Calculated properties

Within r2SCAN ΔSCF, an O atom (bonded to 1 Si at 1.66 Å and 1 Ta at 1.92 Å with an angle of 141°; 2.7 Å from the defect's centre; 2.2 Å into the amorphous SiO2 from the electrode's outer plane) at interstitial N (2.0 Å into the amorphous SiO2 from the electrode's outer plane) in a stack of amorphous SiO2 between TaN(001) electrodes with 4.0 more O per nm² (remark: atoms' shifts narrowly missed their lab check; one small model of the interface; atoms move off their sites) is found to have a core-level O 1s binding-energy shift (relative to the same atom without the defect) of -1.86 eV.
Within r2SCAN ΔSCF, an O atom (neighbours Ga at 1.97 Å (which has 4 O), Zn at 1.98 Å (3 O), Zn at 1.99 Å (4 O), Zn at 2.09 Å (3 O); 2.62 Å from the defect) at an O vacancy holding one H (charge +1; as H on metal; the missing O was bonded to 1 Ga and 3 Zn; nearest metals Ga at 1.8 Å, Zn at 2.0 Å, Zn at 2.5 Å, Zn at 2.7 Å and Ga at 3.2 Å) in amorphous Ga-Zn oxide (Ga:Zn = 1:5) (remark: not checked against measurements; a learned potential made the glass; without the cell's charged background, about 0.2 eV higher per unit of positive charge) is found to have a core-level O 1s binding-energy shift (relative to its element's mean in the defect-free film) of 0.84 eV.
An O atom (bonded to C and Hf, and to Si of the surface) of intact adsorbed Hf(MeCp)2Me(OMe) on amorphous SiO2 with a surface fluorine density of 4.1 nm⁻² (at a coverage of 0.69/nm²) was studied in PBEsol ΔSCF on r2SCAN+rVV10 geometries (remark: not checked against measurements; one small patch, and a learned potential made the glass; the surface is metastable, as it has a lower form; partly dissociated, with a bond stretched by over 18%), where its core-level O 1s binding-energy shift (relative to O bonded to C and Hf in gaseous Hf(MeCp)2Me(OMe)) equals 2.04 eV.
An O atom (bonded to 1 H at 0.97 Å and 3 Hf at 2.27 to 2.39 Å; bonded to the added H; 2.3 Å into the amorphous HfO2 from the interface) at an O vacancy with added 2 H (charge +4; 0.3 Å into the amorphous HfO2 from the interface) in a stack of amorphous SiO2 capped with amorphous HfO2 was studied in PBEsol ΔSCF on HSE06 geometries (remark: atoms' shifts narrowly missed their lab check; one small model of the interface; includes a wider rearrangement of the stack; an unsure alignment; the passivant doesn't stay bonded at the defect), where its core-level O 1s binding-energy shift (relative to the mean line inside the amorphous HfO2 without the defect) equals 2.64 eV, its initial-state part of the O 1s shift (relative to the mean line inside the amorphous HfO2 without the defect) equals 1.87 eV and its final-state (screening) part of the O 1s shift (relative to the mean line inside the amorphous HfO2 without the defect) equals 0.77 eV.
An O atom (bonded to N, and to Si of the surface) of intact adsorbed N2O on bare β-Si3N4(0001) (coverage 0.67 per nm²) was studied in PBEsol ΔSCF on r2SCAN+rVV10 geometries (remark: not checked against measurements; the surface is metastable, as it has a lower form; less sure, as electrons probably drifted into a level that the hole pulls down), where its core-level O 1s binding-energy shift (relative to O bonded to N in gaseous N2O) equals -3.01 eV.
Within r2SCAN ΔSCF, an O atom (neighbours In at 2.09 Å (which has 4 O), In at 2.11 Å (6 O), In at 2.29 Å (5 O), In at 2.49 Å (7 O); 2.86 Å from the defect) at an O vacancy holding two H (charge 0; as two H on metals; the missing O was bonded to 2 In and 2 Ga; nearest metals In at 1.9 Å, Ga at 2.1 Å, In at 2.1 Å, Ga at 2.9 Å and Ga at 3.4 Å) in non-crystalline In-Ga oxide of metal composition In:Ga = 2:1 (remark: not checked against measurements; a learned potential made the glass; includes a lasting rearrangement of the glass) is found to have a core-level O 1s binding-energy shift (relative to its element's mean in the defect-free film) of -0.84 eV.
Within HSE06 ΔSCF on r2SCAN geometries, an O atom (of a hydroxyl; neighbours Ga at 2.05 Å (which has 5 O), In at 2.20 Å (6 O), In at 2.47 Å (5 O); H at 1.000 Å; 1.0 Å from the defect) at interstitial H (charge +1; as a hydroxyl; nearest metals Ga at 2.4 Å, In at 2.6 Å, In at 2.7 Å, In at 2.9 Å and In at 3.1 Å) in non-crystalline In-Ga oxide of metal composition In:Ga = 3:1 (remark: a learned potential made the glass; without the cell's charged background, about 0.2 eV higher per unit of positive charge) is found to have a core-level O 1s binding-energy shift (relative to its element's mean in the defect-free film) of 1.20 eV.
Within HSE06 ΔSCF on r2SCAN+rVV10 geometries, an O atom (in C6H14O3V; bonded to V) of the adsorbed product of the step Si-H* + VO(OiPr)3 → Si-VO(OiPr)2* + iPrOH on (2×1)-reconstructed Si(100) surface with each dimer atom capped by one H (at a coverage of 0.85/nm²) (remark: not checked against measurements; the product may have lower forms; less sure, as electrons probably drifted into a level that the hole pulls down) is found to have a core-level O 1s binding-energy shift (relative to O bonded to V in gaseous VO(OiPr)3) of -1.44 eV.
An O atom (bonded to 1 H at 0.97 Å and 1 In at 2.09 Å with an angle of 106°; bonded to the added H; 2.6 Å into the amorphous InGa3Zn2O8 from the interface) at a Ga vacancy with added 3 H (charge 0; 2.5 Å into the amorphous InGa3Zn2O8 from the interface) in a stack of amorphous InGa3Zn2O8 capped with amorphous HfO2 was studied in r2SCAN ΔSCF on HSE06 geometries (remark: atoms' shifts narrowly missed their lab check; one small model of the interface), where its core-level O 1s binding-energy shift (relative to the same atom without the defect) equals 0.79 eV.
Scandium substituting for zirconium paired with chlorine substituting for oxygen in monoclinic ZrO2 (P2_1/c, monoclinic) (charge +2, on the O site with 3 Zr at 2.05 to 2.16 Å, atom: O with 1 Cl at 1.73 Å, 2 Zr at 2.20 to 2.39 Å and 1 Sc at 2.34 Å, 1.7 Å from the defect) was studied in HSE06 ΔSCF on r2SCAN geometries (remark: such values missed their lab check), where its core-level O 1s binding-energy shift (relative to the same site in the perfect crystal) equals 2.42 eV and its core-level O 1s binding-energy shift (relative to the mean over O's sites in the perfect crystal) equals 2.17 eV.
An O atom (bonded to 1 H at 0.96 Å and 2 Hf at 2.00 to 2.33 Å; bonded to the added H; 2.9 Å into the amorphous HfO2 from the SiO2/HfO2 interface nearest the channel's lower face) at interstitial H (charge +1; 2.4 Å into the amorphous HfO2 from the SiO2/HfO2 interface nearest the channel's lower face) in a stack of Si(110)/SiO2/HfO2 stack was studied in HSE06 ΔSCF (remark: atoms' shifts narrowly missed their lab check; one small model of the interface), where its core-level O 1s binding-energy shift (relative to the same atom without the defect) equals 2.51 eV.
Calcium substituting for gallium paired with beryllium substituting for gallium in beta-Ga2O3 (C2/m, monoclinic) (charge 0, on the Ga site with 4 O at 1.84 to 1.87 Å and the Ga site with 6 O at 1.94 to 2.08 Å, atom: O with 1 O at 1.51 Å, 1 Be at 1.72 Å, 1 Ga at 2.16 Å and 1 Ca at 2.40 Å, 1.7 Å from the defect) was studied in PBEsol ΔSCF on r2SCAN geometries (remark: such values missed their lab check; less sure, as charge may have moved towards the hole), where its core-level O 1s binding-energy shift (relative to the same site in the perfect crystal) equals 1.76 eV and its core-level O 1s binding-energy shift (relative to the mean over O's sites in the perfect crystal) equals 1.55 eV.
A surface O atom (bonded to 3 La, and to Al of the adsorbate; 0.7 Å below the adsorbate-free surface's top heavy atom) beside the adsorbed product of the step O-H* + AlEt3 → O-AlEt2* + C2H6 on hydroxylated hexagonal La2O3(0001), with 10.0 OH per nm² (coverage 0.83 per nm²) was studied in PBEsol ΔSCF on r2SCAN+rVV10 geometries (remark: its lab check passed, but had no case like this; one of several forms of this termination; the surface is metastable, as it has a lower form; the substrate's O line converged slowly; the product may have lower forms; a little less sure, as it converged slowly), where its core-level O 1s binding-energy shift (relative to the substrate's own line) equals 0.56 eV.
An O atom (in HO3Ru; bonded to Ru, and to Ge of the surface) of reacted RuO4 (split into GeHO3Ru (with GeH from the slab, on Ge) and O (on Ge)) on (2×1)-reconstructed Ge(100) surface with each dimer atom capped by one H (at a coverage of 0.78/nm²) was studied in HSE06 ΔSCF on r2SCAN+rVV10 geometries (remark: not checked against measurements; other products may be lower; less sure, as electrons probably drifted into a level that the hole pulls down), where its core-level O 1s binding-energy shift (relative to O bonded to Ru in gaseous RuO4) equals -5.53 eV.
An O atom (bonded to 2 Si at 1.69 to 1.70 Å, 1 Hf at 2.52 Å and 1 Zr at 2.79 Å; 2.8 Å from the defect's centre; 0.4 Å into the amorphous SiO2 from the interface) at an O vacancy with added Cl (charge +1; 0.1 Å into the amorphous SiO2 from the interface) in a stack of orthorhombic Hf0.5Zr0.5O2(100) on amorphous SiO2 was studied in HSE06 ΔSCF (remark: atoms' shifts narrowly missed their lab check; one small model of the interface; the alloy is an ordered stand-in; includes this model's interface dipole), where its core-level O 1s binding-energy shift (relative to the mean line inside the orthorhombic Hf0.5Zr0.5O2 without the defect) equals 2.41 eV.
A scandium vacancy paired with zirconium substituting for scandium in cubic Sc2O3 (charge -2, on the Sc site with 6 O at 2.12 Å and the Sc site with 6 O at 2.08 to 2.16 Å, atom: O with 2 Sc at 2.02 to 2.03 Å and 1 Zr at 2.06 Å, 2.1 Å from the defect) was studied in HSE06 ΔSCF on r2SCAN geometries (remark: such values missed their lab check), where its core-level O 1s binding-energy shift (relative to the perfect crystal) equals -0.78 eV.